Calculated properties

Bi_4 on unpassivated Si(100) p(2×2) (buckled-dimer reconstruction), lowest heaped or upright form
functional: r2SCAN+rVV10
shortest Bi-Bi distance within the cluster: 3.01 Å
shortest distance to a surface Si atom: 2.68 Å
net Hirshfeld spin moment on the cluster: 0.0 μB
adhesion energy against the free cluster frozen in this shape (positive if bound): 6.67 eV

Bi_2 on OH-covered monoclinic HfO$_{2}$($\bar{1}$11) (terminal OH: 2.3 nm⁻², bridging OH: 2.3 nm⁻²), lowest heaped or upright form
functional: r2SCAN+rVV10
shortest Bi-Bi distance within the cluster: 2.64 Å
shortest distance to a surface O atom: 2.81 Å
net Bader charge on the cluster: 0.06 e
net Hirshfeld spin moment on the cluster: 0.0 μB
adhesion energy against the free cluster frozen in this shape (positive if bound): 0.58 eV